Computed values

Task: estimate the DFT (r2SCAN) result for a free-standing 0.72 nm thick (0001) film of tantalum mononitride (TaN) (space group P-6m2, No. 187) (5 atomic layers, both faces Ta-terminated, with 6.7 H atoms/nm² adsorbed in an ordered layer on the top face, in a competing nonmagnetic state) (remark: not checked against measurements; functionals differ widely on its moments; not relaxed again in its lowest spin state; another spin state competes; the magnetic state may be spurious).
Answer: ballistic conductance per cross-sectional area (300 K, current along [11-20]) 0.499 ×10¹⁵ S/m² and ballistic conductance per cross-sectional area (300 K, current along [1-100]) 0.504 ×10¹⁵ S/m²

Q: What does r2SCAN ΔSCF on r2SCAN+rVV10 geometries give for an Al atom (in C2H6Al; bonded to 2 C, and to 2 O of the surface) of the adsorbed product of the step O-H* + AlMe3 → O-AlMe2* + CH4 on a-Al2O3 (7.2 OH/nm²) (θ = 0.90 nm⁻²) (remark: its lab check passed, but had no case like this; one small patch, and a learned potential made the glass; the surface is metastable, as it has a lower form; the product may have lower forms)?
A: The core-level Al 2p3/2 binding-energy shift (relative to the substrate's own line) is -0.59 eV, the initial-state part of the Al 2p3/2 shift (relative to the substrate's own line) is -0.76 eV and the final-state (screening) part of the Al 2p3/2 shift (relative to the substrate's own line) is 0.17 eV.

Task: estimate the rev-vdW-DF2 result for the reaction Rh(acac)(cod)* → Rh(cod)* + acac* on Rh(211) precovered with 5.6 Al per nm² (1.78 nm² cell, acac: acetylacetonate, cod: 1,5-cyclooctadiene) (remark: this method missed its lab check on clean surfaces' barriers; the clean surface was searched harder than the layer; no saddle was found on the path).
Answer: energy of the proposed path's top less that on the clean surface, both relative to the gas 0.07 eV

Task: estimate the rev-vdW-DF2 result for an ordered monolayer of the phosphonic acid C18H39O3P (R-PO(OH)2 → RPO3* + H2, R = octadecyl) on clean aluminum (111) surface (grafting density 4.15 molecules/nm², 2 per simulation cell) (remark: not checked against measurements; a thicker slab binds a little more weakly).
Answer: reaction energy per molecule (from the uncoated surface and the gas, negative if favourable) -4.67 eV and reaction energy per area (from the uncoated surface and the gas, negative if favourable) -19.4 eV/nm²

Q: What does harmonic transition-state theory on r2SCAN+rVV10//rev-vdW-DF2 give for the reaction Si3H8* → SiH3SiH2SiH2* + H* on Ni-terminated δ-Ni2Si(100) (axes b < a < c) precovered with 2.9 CH2CHCH2 per nm² (1.05 nm² surface supercell) (remark: the same calculation in rev-vdW-DF2 missed its lab check on clean surfaces' barriers; the layer rearranges into a higher form than its reference, and a lower one may exist; an adsorbate has partly split; it may split as it lands)?
A: The log10 of the forward rate constant in s⁻¹ (200 °C) is 9.8, the log10 of the forward rate constant in s⁻¹ (300 °C) is 10.4 and the log10 of the forward rate constant in s⁻¹ (400 °C) is 10.8.

Task: estimate the LC-ωPBE-D3(BJ)/SMD//B3LYP-D4 result for the aqueous cleavage of the Si-O bond of SiF3-OTi(OH)3 (a cluster model of a silicate of Ti) by H3PO4 (3 further explicit waters, etchant at 1 mol/L, associative path) (remark: this method missed its lab check; the change with temperature is unreliable; the vibrations don't confirm a saddle; the metal has fewer neighbors than in many solids, so may react far more easily than its film; the metal may hold too few waters; forms with a further bridge, which can be much lower, were left out).
Answer: log10 of the Eyring rate per bond in s⁻¹ (80 °C, 1 mol/L of etchant) 5.0 and log10 of the Eyring rate per bond in s⁻¹ (160 °C, 1 mol/L of etchant) 4.3

Task: estimate the DFT (r2SCAN) result for Sn on Al's site in zinc-blende AlAs (space group F-43m) (charge +1) (remark: such values missed their lab check, which had only other elements; one k-point can split like atoms by about 0.3 eV).
Answer: initial-state Al 2p binding-energy shift from the perfect crystal (mean over 11 atoms 4.1 Å from the defect's centre) 0.33 eV

Q: What does RPBE on r2SCAN geometries give for vacancy-mediated Be diffusion in nickel disilicide (NiSi2) (space group Fm-3m, No. 225) (on the Si sublattice, in a pair with one Si vacancy) (remark: the same calculation in r2SCAN missed its lab check; an upper bound)?
A: The activation energy of diffusion at a fixed vacancy concentration is 1.50 eV.

Task: estimate the rev-vdW-DF2 result for solid Re(C10H15)(CO)3 (C10H15 has SMILES CC1=C(C)CC(C)=C(C)[CH-]1) (molecular solid in P21/c, primitive cell of 4 formula units, assumed to pack like the corresponding manganese compound) (remark: this method missed its lab check on differences between like compounds; this functional's sublimation energies depend on the pseudopotentials).
Answer: static sublimation energy (no vibrations) 97.9 kJ/mol, sublimation enthalpy at 298 K 93.1 kJ/mol, energy to separate the crystal into unrelaxed molecules 99.9 kJ/mol and energy change of a free molecule on relaxing from its shape in the crystal -2.0 kJ/mol

Task: estimate the detailed balance with unit sticking on rev-vdW-DF2 result for Al(CH3CH(CH2)CH3)Cl2 adsorbed on Al/Cu-terminated η2-CuAl(001) (axes b < c < a) (remark: this method missed its lab check on binding energies).
Answer: log10 of the desorption rate constant in s⁻¹ (200 °C) -5.0, log10 of the desorption rate constant in s⁻¹ (300 °C) -1.0 and log10 of the desorption rate constant in s⁻¹ (400 °C) 1.8

Q: What does r2SCAN+rVV10 give for the etch step *Mg + *OH + HF(g) → *Mg-F + H2O(g) (HF turning OH into H2O) on MgO(111) after hydroxylation, with a bridging OH density of 13.1 nm⁻² (0.91 nm² supercell) (remark: the saddle may be that of another motion)?
A: The Mg-F distance at the transition state (a bond that the reaction forms) is 3.22 Å, the O-H distance at the transition state (a bond that the reaction forms) is 1.04 Å, the F-H distance at the transition state (a bond that the reaction breaks) is 1.42 Å, the O-Mg distance at the transition state (a bond that the reaction breaks, shortest of 3) is 3.42 Å and the O-Mg distance at the transition state (a bond that the reaction breaks, longest of 3) is 3.94 Å.

Q: What does PBEsol ΔSCF on r2SCAN+rVV10 geometries give for a Hf atom (bonded to 4 Cl, and to O of the surface) of intact adsorbed HfCl4 on (111)-oriented bixbyite In2O3 with a bare surface (θ = 0.56 nm⁻²) (remark: its lab check passed, but had no case like this; partly dissociated, with a bond stretched by over 18%; its calibration, in a metal, may not carry over; at best metastable, as a reacted form is lower; less sure for a transition metal in a compound)?
A: The core-level Hf 4f7/2 binding energy (from the vacuum level of the adsorbate-free surface, calibrated to one measured line) is 21.61 eV.

Task: estimate the hybrid DFT (HSE06) result for Mn at the Ga position next to Be at the Ga position (MnGa–BeGa) in wurtzite gallium(III) nitride (charge -1, spin 2, about Cs symmetry, nucleus: N with 1 Be at 1.83 Å, 1 Mn at 1.92 Å and 2 Ga at 1.97 Å, 1.92 Å from the atom with the most spin).
Answer: principal ¹⁴N hyperfine value (smallest in size) -0.98 MHz, principal ¹⁴N hyperfine value (middle in size) -1.24 MHz, principal ¹⁴N hyperfine value (largest in size) -7.71 MHz and core-polarization part of the isotropic ¹⁴N hyperfine coupling 1.55 MHz

Task: estimate the DD-PBE0 on HSE06 geometries result for Sr at the Hf position next to Si at the Hf position (SrHf–SiHf) in baddeleyite-type hafnium dioxide (charge -1, spin 1/2, about C1 symmetry, nucleus: Hf with 7 O at 2.01 to 2.33 Å, 2.1 Å from the atom with the most spin) (remark: this charge is never the stable one).
Answer: net spin on the atom (in its Voronoi cell) -0.002 electrons

Task: estimate the RPBE on rescaled rev-vdW-DF2 geometries result for P diffusion toward the bulk at the Ru(10-11) surface (1.5 P atoms/nm², from the most stable surface site to the most stable site 2.15–4.3 Å below the surface) (remark: not checked against measurements; the saddle leads to a state with a displaced host atom).
Answer: overall barrier (without zero-point energy) 5.50 eV

Q: What does DFT (PBEsol) give for Sn_i diffusion in α-quartz germanium oxide (path: the lowest for long-range travel along one line, charge +2) (remark: not checked against measurements)?
A: The migration barrier is 0.24 eV, the migration volume (positive if pressure raises the barrier) is -0.8 Å³, the slope of the migration barrier with tensile biaxial strain in the (001) plane is -1 meV/%, the slope of the migration barrier with tensile strain under uniaxial stress along [100] (minimum over orientations) is -72 meV/% and the slope of the migration barrier with tensile strain under uniaxial stress along [100] (maximum over orientations) is 41 meV/%.

Task: estimate the r2SCAN-D4/SMD//B3LYP-D4 result for the acid attack by aqueous H3O⁺ on GeH3-OH that hydrolyzes its Ge-O bond (extra explicit waters: 3, etchant: 1 M, mechanism: associative) (remark: this method missed its lab check).
Answer: Gibbs energy of the reactant complex relative to the separated reactants (25 °C) 18.7 kJ/mol, Gibbs energy of the first transition state relative to the separated reactants (Ge-O forms and H transfer, 25 °C) 26.7 kJ/mol, Gibbs energy of the intermediate relative to the separated reactants (adduct, 25 °C) 25.4 kJ/mol, Gibbs energy of the second transition state relative to the separated reactants (Ge-O breaks and H transfer, 25 °C) 29.4 kJ/mol and Gibbs energy of the product complex relative to the separated reactants (25 °C) 19.1 kJ/mol

Task: estimate the binary-encounter-Bethe (BEB) theory on G0W0 levels//ωB97X-D3(BJ) result for gaseous IrCl4 (name: iridium tetrachloride) (remark: not checked against measurements).
Answer: electron-impact ionization rate coefficient (Maxwellian electrons, kT = 2 eV) 3.7e-16 m³/s, electron-impact ionization rate coefficient (Maxwellian electrons, kT = 3 eV) 3.6e-15 m³/s, electron-impact ionization rate coefficient (Maxwellian electrons, kT = 5 eV) 2.6e-14 m³/s and electron-impact ionization rate coefficient (Maxwellian electrons, kT = 10 eV) 1.4e-13 m³/s

Task: estimate the ωB97M-V/SMD//B3LYP-D4 with 12 explicit outer waters result for the aqueous equilibrium [Y(C4H4O6)(H2O)5]⁺ ⇌ [Y(C4H3O6)(H2O)5] + H⁺ (ligand, in any protonation state: L-tartrate) (remark: this method missed its lab check; the method's mean absolute error on like measurements is 1.6 log units).
Answer: pKa at 25 °C 7.6 and standard Gibbs energy of reaction at 25 °C 43.6 kJ/mol

Task: estimate the DFT (r2SCAN) result for a Zn atom (with a share of the trapped electrons; neighbours O at 1.98, 2.09 and 2.12 Å; nearest metal Zn at 2.55 Å; 1.58 Å from the defect) at an O vacancy (charge 0; the missing O was bonded to 1 In, 1 Ga and 2 Zn; nearest metals Zn at 1.6 Å, Zn at 1.7 Å, In at 2.2 Å, Ga at 2.4 Å and Zn at 2.8 Å) in amorphous In-Ga-Zn oxide (In:Ga:Zn = 1:3:6) (remark: such values missed their lab check; a learned potential made the glass).
Answer: quadrupole coupling C_Q of ⁶⁷Zn -18.6 MHz and field-gradient asymmetry η 0.74

Q: What does TASK on r2SCAN geometries give for cubic In2O3 (space group Ia-3) in which As replaces 3.12% of the In atoms (9.5×10²⁰ cm⁻³) (periodic neutral impurity centers of point group 1, first coordination shell of 6 O, pristine r2SCAN lattice vectors, non-SOC calculation) (remark: not checked against measurements; another form is close in energy, and other methods may prefer it; one dopant per cell can't show mixed charge states)?
A: The number of free carriers per dopant in the host's bands is 0.00.

Task: estimate the r2SCAN ΔSCF on r2SCAN+rVV10 geometries result for a Hf atom (bonded to 4 N, and to 2 O of the surface) of intact adsorbed Hf(NMe2)4 on hydroxylated anatase TiO2(001) surface (4.7 terminal OH/nm²) (θ = 0.78 nm⁻²) (remark: not checked against measurements; the real surface's full reconstruction is left out; at best metastable, as a reacted form is lower; less sure for a transition metal in a compound).
Answer: core-level Hf 4f7/2 binding-energy shift (relative to Hf bonded to 4 N in gaseous Hf(NMe2)4) 1.23 eV, initial-state part of the Hf 4f7/2 shift (relative to Hf bonded to 4 N in gaseous Hf(NMe2)4) 2.36 eV and final-state (screening) part of the Hf 4f7/2 shift (relative to Hf bonded to 4 N in gaseous Hf(NMe2)4) -1.13 eV

Q: What does HSE06 ΔSCF give for a Si atom (bonded to 3 O at 1.61 to 1.63 Å and 1 Si at 2.34 Å; 4.0 Å from the defect's centre; 0.6 Å into the amorphous SiO2 from the interface) at a Si dangling bond (backed by three O) (charge 0; spin moment 1 μB; 1.2 Å into the amorphous SiO2 from the interface) in a stack of model 2 of the SiO2/Si(111) interface (remark: atoms' shifts narrowly missed their lab check; one small model of the interface; the mean of any spin-split line; the frozen core made Si's shifts 12% too large in test molecules; includes this model's interface dipole)?
A: The core-level Si 2p binding-energy shift (relative to the mean line inside the Si without the defect) is 2.57 eV.

Q: What does G0W0@ωB97X-D3(BJ)//ωB97X-D3(BJ) give for gaseous V(NCO)4 (name: tetrakis(isocyanato)vanadium) (remark: not checked against measurements)?
A: The binding energy of occupied level 7 (counted from the highest, with levels of like energy grouped) is 16.3 eV, the binding energy of occupied level 8 (counted from the highest, with levels of like energy grouped) is 16.4 eV, the binding energy of occupied level 9 (counted from the highest, with levels of like energy grouped) is 16.9 eV, the binding energy of occupied level 10 (counted from the highest, with levels of like energy grouped) is 17.3 eV, the binding energy of occupied level 11 (counted from the highest, with levels of like energy grouped) is 18.1 eV and the binding energy of occupied level 12 (counted from the highest, with levels of like energy grouped) is 18.5 eV.

Q: What does DFT (PBEsol) give for equiatomic iron-cobalt (CoFe) (space group Pm-3m, No. 221) (sheared along [-1-11] on (112), cell otherwise free to relax)?
A: The strain energy (at 1.4% shear strain) is 0.5 meV/atom, the strain energy (at 3.5% shear strain) is 2.9 meV/atom, the strain energy (at 7% shear strain) is 10.8 meV/atom, the strain energy (at 10.5% shear strain) is 22.8 meV/atom, the strain energy (at 14% shear strain) is 37.2 meV/atom and the strain energy (at 17.5% shear strain) is 52.6 meV/atom.

Q: What does DFT (r2SCAN) give for an interstitial H atom near the interface of HfO2 with GaN(0001) (0.1 Å into the GaN from interface 2, the N face, (000-1), of GaN against HfO2, bonded to 1 N at charge +1, bonded to 2 Hf at charge -1, Fermi level at the VBM of GaN, against H2 molecules) (remark: one site in one model; the H stays a proton, with its electrons on the stack's own atoms; not checked against measurements)?
A: The formation energy (charge 0) is 1.12 eV.

Task: estimate the PBEsol on HSE06 geometries result for Ti at an interstitial site (Ti_i) in diamond-cubic germanium (at the measured lattice, charge +2, spin 1, about C3v symmetry, nucleus: Ge with 4 Ge at 2.45 to 2.57 Å and 1 Ti at 2.83 Å, 2.83 Å from the atom with the most spin, mean of 3 alike) (remark: the isotropic part lacks core polarization).
Answer: isotropic ⁷³Ge hyperfine coupling a 1.05 MHz and axial ⁷³Ge hyperfine coupling b (A∥ = a + 2b) -0.75 MHz

Task: estimate the r2SCAN ΔSCF on r2SCAN+rVV10 geometries result for a surface O atom (bonded to Zr, and to Si of the adsorbate; 0.4 Å above the adsorbate-free surface's top heavy atom) beside the adsorbed product of the step O-H* + SiH2Cl2 → O-SiH2Cl* + HCl on hydroxylated m-ZrO2(-111) at a bridging OH coverage of 4.5 nm⁻² (θ = 0.75 nm⁻²) (remark: its lab check passed, but had no case like this; the product may have lower forms).
Answer: core-level O 1s binding energy (from the vacuum level of the adsorbate-free surface, calibrated to one measured line) 534.81 eV, core-level O 1s binding-energy shift (relative to the substrate's own line) 0.15 eV, initial-state part of the O 1s shift (relative to the substrate's own line) -0.46 eV and final-state (screening) part of the O 1s shift (relative to the substrate's own line) 0.61 eV

Task: estimate the hybrid DFT (HSE06) result for Se site substituted by NO in free-standing 2D 1T-PtSe2 (remark: such sites, shapes and spins missed their lab check).
Answer: net spin moment (charge +1) 0.0 μB, net spin moment (charge 0) 1 μB and net spin moment (charge -1) 0.0 μB

Task: estimate the PBEsol on HSE06 geometries result for a missing O atom next to Ga at the Sn position (VO–GaSn) in rutile stannic oxide (charge +2, spin 1/2, about Cs symmetry, nucleus: O with 1 Ga at 2.19 Å and 2 Sn at 2.20 to 2.21 Å, with the most spin).
Answer: isotropic ¹⁷O hyperfine coupling a -19.6 MHz, axial ¹⁷O hyperfine coupling b (A∥ = a + 2b) -71.3 MHz, quadrupole coupling eQVzz/h of ¹⁷O -3.48 MHz and net spin on the atom (in its Voronoi cell) 0.500 electrons

Q: What does hybrid DFT (HSE06) give for Si at the B position next to Si at the B position (SiB–SiB) in c-boron nitride (charge state +1, total spin 1/2, approximate point group C2v)?
A: The net spin on all the B atoms is 0.23 electrons, the net spin on all the N atoms is 0.34 electrons and the net spin on all the Si atoms is 0.43 electrons.

Task: estimate the r2SCAN+rVV10 result for a free-standing (001) film of 6 cation layers cut from polar orthorhombic (Pca21) Hf0.5Zr0.5O2 (polar axis c, Hf and Zr in alternate planes, 1×2 cell, with 1 × (O²⁻ added on the positive face and O²⁻ taken off on the negative face) per 53 Å² cell) (remark: not checked against measurements; it may have no barrier to the lower form; rough, as the bare film leaves this phase; only metastable).
Answer: energy change from the bare film (per pair of charges put on the faces, negative if favorable) 2.815 eV